Within HSE06, a random alloy of In0.75Ga0.25Se [R3m] is found to have a calculated electronic band gap Eg with SOC included of 1.27 eV and a calculated bowing parameter b of the energy gap of 0.20 eV.
Within r2SCAN, a (001)-oriented ScNiC2 surface [P4/nmm, no. 129] (ScC-terminated, with C beneath) is found to have a surface energy per unit area of 1.8 J/m^2.
alpha′-digallium trisulfide [Cc, no. 9] was studied in r2SCAN, where its convex hull distance ΔE_hull equals 0.0 meV/atom, its E_coh equals 3.72 eV/atom and its density ρ equals 3.56 g/cm3. Experimentally, it has a cohesive energy of 3.92 eV per atom (heats of formation) and a density of 3.65 g/cm³ (298 K).
A (101)-oriented surface of Ag6SiO4(SO4) [I4_1/amd, no. 141] (terminated by a half layer of Ag2O2, with 2 O beneath) was studied in r2SCAN, where its directionally averaged tensile surface stress equals 0.6 N/m.
N vacancy in Ca3Ga2N4 [C2/c] (site 8f at 0.12 0.33 0.02) was studied in r2SCAN with HSE06 band edges (remark: further charges may be stable), where its emission linewidth at 300 K for hole capture by the -1 charge state equals 0.49 eV.
Within PBE0, In on Sn's site next to In on Sn's site in rutile SnO2 [P42/mnm] is found to have a transition level ε(+/0) measured from the VBM of 0.59 eV, a transition level ε(0/-) measured from the VBM of 1.01 eV and a transition level ε(-/2-) measured from the VBM of 1.55 eV.
The (010) surface of ZnVSF5 [P-1] (ending in half a plane of V over 3 F) was studied in r2SCAN, where its outward displacement of the outermost V atoms relative to the slab centre equals -1.40 Å.
Within HSE06, Ba on K's site in K3Au3Sb2 [R-3m] (site 6c at 0 0 0.42) (remark: further charges may be stable) is found to have a transition level ε(+/0) measured from the VBM of 1.38 eV and a transition level ε(+/0) measured down from the CBM of 0.01 eV.
Tin substituting for antimony (Sn_{Sb}) in BaSbO2Cl [Cmcm, no. 63] was studied in r2SCAN with HSE06 band edges, where its transition level ε(+/0) measured from the VBM equals 0.78 eV, its transition level ε(+/0) measured down from the CBM equals 3.20 eV, its transition level ε(0/-) measured from the VBM equals 1.44 eV and its transition level ε(0/-) measured down from the CBM equals 2.54 eV.
Within r2SCAN, the (100) surface of YMnSe3 [Pnma] (ending in Se over Y) is found to have a directionally averaged tensile surface stress of 1.1 N/m.
a (10-10)-oriented calcium monophosphide surface [P-62m, no. 189] (Ca-terminated, with 2 P, Ca and Ca2P2 beneath) was studied in r2SCAN, where its surface energy per unit area equals 1.1 J/m^2.
A calcium-site vacancy (V_{Ca}) in two-layer pseudowollastonite (monocalcium silicate) (Wyckoff position 4c at (0.25, 0.25, 0), growth conditions giving the defect its lowest formation energy) was studied in r2SCAN with HSE06 band edges (remark: further charges may be stable), where its formation energy ΔEf with the Fermi level at the center of the bandgap equals 1.65 eV.
a (10-14)-oriented AgNi(SO4)2 surface [R-3, no. 148] (O-terminated, with O and O beneath) was studied in r2SCAN, where its outward displacement of the outermost O atoms relative to the slab centre equals -0.27 Å.
a (100)-oriented ullmannite-type BiIrSe surface (BiSe-terminated, with Ir beneath, from the bulk band edges) was studied in HSE06, where its VBM depth below vacuum equals 5.2 eV.
Within r2SCAN, the (10-10) surface of BaZn3(BO3)2F2 [P-3] (ending in half a plane of BaZn over O, from the bulk band edges) is found to have an electron affinity (EA) of 2.1 eV.
Within r2SCAN, a (100)-oriented ZrRuIrGa surface [F-43m, no. 216] (terminated by a half layer of RuIr, with ZrGa beneath) is found to have an outward displacement of the outermost Ru atoms relative to the slab centre of -0.30 Å and an outward displacement of the outermost Ir atoms relative to the slab centre of -0.31 Å.
The (100) surface of Cu2(AsO4)Cl [P21/m] (ending in half a plane of Cu over Cl, from the bulk band edges) was studied in r2SCAN, where its electron affinity (EA) equals 5.8 eV.
A neutral calcium-site vacancy (V_{Ca}) in Ca5Au2 [C2/c, no. 15] (8f site at (0.22, 0.08, 0.32), Ca-rich conditions) was studied in r2SCAN, where its formation energy of the unrelaxed defect equals 1.69 eV.
Within r2SCAN with HSE06 band edges, Pt vacancy in half-Heusler ScPtSb [F-43m] (in the growth that favours it most) (remark: further charges may be stable) is found to have a formation energy ΔEf with the Fermi level at the center of the bandgap of 0.76 eV.
Aluminum substituting for silicon (Al_{Si}) in Mg2Si2As3P [C2, no. 5] was studied in r2SCAN with HSE06 band edges, where its transition level ε(0/-) measured from the VBM equals 0.04 eV and its transition level ε(0/-) measured down from the CBM equals 1.79 eV.
Within r2SCAN, a randomly mixed alloy of GdxY1−xTaO4 (x = 0.125) [C2/c, no. 15] is found to have an E_f of -3.6 eV/atom.
a (20-1)-oriented Ca2CrVO7 surface [Cm, no. 8] (O-terminated, with 2 O beneath, from the bulk band edges) was studied in HSE06, where its electron affinity (EA) equals 4.6 eV.
A random alloy of Mg0.104Zn0.896Se [P63mc] was studied in HSE06, where its calculated band gap equals 2.6 eV.
Within r2SCAN, a randomly mixed alloy of VxZr1−xN (x = 0.25) [Fm-3m, no. 225] is found to have an E_f of -1.7 eV/atom.